DFT results

LuSmTe₂ (space group R3̄m) was studied in DFT (PBEsol), where its theoretical density equals 8.366 g/cm3, its mean nearest-neighbour distance equals 3.031 angstrom, its a equals 4.305 angstrom, its c-axis lattice parameter equals 21.53 angstrom and its mean distance d_avg of the 6 nearest atoms from the Sm site equals 3.139 angstrom.
MgHgPBr (space group R3m) was studied in DFT (PBEsol), where its theoretical density equals 4.941 g/cm3, its mean nearest-neighbour distance equals 2.503 angstrom, its a equals 4.306 angstrom, its c-axis lattice parameter equals 21.09 angstrom and its mean distance d_avg of the 4 nearest atoms from the P site equals 2.477 angstrom.
TaNbO₅ (space group Pmmm) was studied in DFT (PBEsol), where its theoretical density equals 6.132 g/cm3, its a equals 3.827 angstrom, its b equals 3.851 angstrom and its c-axis lattice parameter equals 13.00 angstrom.
Janus SnSSe was studied in PBE+D3(BJ), where its theoretical density equals 5.315 g/cm3, its mean nearest-neighbour distance equals 2.640 angstrom, its a equals 3.749 angstrom, its c-axis lattice parameter equals 5.898 angstrom and its mean distance d_avg of the 6 nearest atoms from the Sn site equals 2.654 angstrom.